Simulation summary

We ran r2SCAN+rVV10, averaged at 300 K on Rb2SiCl6 (space group No. 225) and found that its mean hole mass is 2.12 mₑ.